cubic LuNi2 (No. 227) (on the lattice of ScNi2) was studied in optPBE-vdW, where its softest optical mode frequency at q = 0 (negative if unstable) equals 126.5 cm-1. Within HSE06+D3(BJ), monoclinic C5H8F4N2O (No. 15) (+1.5% biaxial strain in the (001) plane, other dimensions held) is found to have a calculated minimum direct band gap of 6.439 eV.